compound  system  functional  remark  segregation energy from a substitutional site in bulk Rh (negative if bound) (most stable site) [eV]
nickel at the Σ5 (310)[001] symmetric tilt grain boundary in fcc rhodium  one solute atom per 0.91 nm²  PBEsol  the same calculation in r2SCAN missed its lab check  -0.22